Q: What does r2SCAN+U give for TlCoPO$_{4}$ (P2$_{1}$)?
A: The bulk elastic modulus is 43 GPa.

Q: What does r2SCAN+U+rVV10 give for NiO$_{2}$ (Fd-3m)?
A: The bulk elastic modulus is 126 GPa.

Q: What does r2SCAN+U give for GaTiSbO$_{6}$ (P4$_{2}$nm)?
A: The bulk elastic modulus is 222 GPa.

Task: estimate the r²SCAN result for Sc$_{3}$TiN$_{4}$ (Pm-3m).
Answer: bulk elastic modulus 232 GPa

Task: estimate the r2SCAN+rVV10 result for Zn$_{2}$SiO$_{4}$ phase III.
Answer: bulk elastic modulus 83 GPa

Task: estimate the r²SCAN result for HfTi2N3 (Immm).
Answer: bulk elastic modulus 280 GPa

Task: estimate the r2SCAN+rVV10 result for TlLaGa$_{4}$I$_{8}$ (I-4).
Answer: bulk elastic modulus 16 GPa

Q: What does GGA-PBEsol give for MgAl$_{3}$ (R-3m)?
A: The bulk elastic modulus is 67 GPa.

Q: What does r²SCAN give for BeGeSe3 (Cc)?
A: The bulk elastic modulus is 39 GPa.

Task: estimate the r²SCAN result for LiMnN$_{2}$ (I-42d).
Answer: bulk elastic modulus 98 GPa

Q: What does r²SCAN give for ordered AuIn$_{0.5}$Ga$_{0.5}$Te$_{2}$ (Pccm)?
A: The bulk elastic modulus is 16 GPa.

Q: What does r²SCAN give for Cs4Ti3SiB4O16 (I-42m)?
A: The bulk elastic modulus is 137 GPa.